Formula & System & Functional & Remark & Result \\
\hline
clean gold (111) surface & ordered monolayer of the carboxylic acid C12H24O3 (R-COOH → RCOO* + ½ H2, R = 11-hydroxyundecyl) & r2SCAN+rVV10 on rev-vdW-DF2 geometries & this kind of calculation missed its lab check; without the herringbone reconstruction & grafting density σ with minimum energy per molecule (σ = 3.92, 4.58 or 5.49) 5.49 molecules/nm² \\
m-HfO$_2$ & Zr atom occupying a Hf lattice site adjacent to a Zr atom occupying a Hf lattice site, spin state with total moment 0 μB for defect charge 0 and 1 μB for defect charge -1 & HISS & such values missed their lab check & E$_{abs}$ for electron photoemission to the conduction band from q = -1 (vertical) 1.34 eV \\
•As≡Ga3 dangling bond with an added Cl, near the interface of HfO$_2$ on GaAs(110) & in GaAs, 1.1 Å from interface 2 (lower (110) face of GaAs, against HfO$_2$) & HSE06 & one site in one model; the site was built around H, so may be tight; a lower structure may be missing; the passivant doesn't stay bonded at the defect; the defect moves or rebonds away from this site; its depth differs with its charge; not checked against measurements & reaction energy ΔE of passivation by atom exchange with Cl$_2$ molecules, for a Fermi level in the middle of the GaAs band gap (ΔE < 0 if exothermic) -1.52 eV; reaction energy for defect + HCl → passivated defect + 1/2 H$_2$ (negative if exothermic), Fermi level at midgap of GaAs -0.54 eV \\
orthorhombic Hf$_{0.5}$Zr$_{0.5}$O$_2$ slab between the (111) surfaces of two TiN electrodes, with a further 5.6 O atoms per square nanometre & O atom (bonded to 2 Hf at 2.02 to 2.15 Å and 1 Zr at 2.03 Å; 3.1 Å from the defect's centre; 4.2 Å into the orthorhombic Hf0.5Zr0.5O2 from the electrode's outer plane that the polarization points away from) at Si on Zr's site (3.2 Å into the orthorhombic Hf0.5Zr0.5O2 from the electrode's outer plane that the polarization points away from) in a stack & LAK ΔSCF on r2SCAN geometries & atoms' shifts narrowly missed their lab check; one small model of the interface; the oxide has a head-to-head domain wall; the shift's zero is unsure by a few tenths of an eV & O 1s core-level shift vs. the average line 3–5.5 Å from the metal in pristine orthorhombic Hf$_{0.5}$Zr$_{0.5}$O$_2$ -0.59 eV \\
β-Si$_3$N$_4$(0001) with NH$_2$ and NH coverages of 6.0 and 6.0 nm⁻² & etch step (*N)ZrF3 + HF(g) → *NH + ZrF4(g) (HF breaking the last Zr-N back bond; once the site has reacted with 2 HF; Zr in place of the reacting Si atom; the site also has a dative bond to *NH2), cell area 1.50 nm² & HSE06-D3(BJ)//r2SCAN+rVV10 & not checked against measurements & pre-reaction adsorption energy (negative = favorable) -0.84 eV \\
interstitial B at the Σ5 (310)[001] symmetric tilt grain boundary in fluorite CoSi2 & segregant areal density 1.12 nm^-2 & PBEsol & not checked against measurements; a lower structure may exist & E$_{seg}$ at the most stable site vs. the same site type in bulk CoSi$_2$ (negative if bound) -0.88 eV \\
otherwise adsorbate-free GaSb(110) surface & reaction C2H5* → H* + C2H4(g) (β-hydride elimination; the group's β H atom goes to a surface Sb atom that is three or more bonds from its site) at two bonded surface atoms (Ga-C2H5 and bare Sb), 1.58 nm² supercell & HSE06-D3(BJ)//r2SCAN+rVV10 & not checked against measurements & desorption energy of the gaseous product 0.40 eV \\
t-ZrO$_2$ & Ca atom occupying a Zr lattice site & HSE06 & - & Ca displacement from the ideal lattice site, charge state 0 0.09 Å \\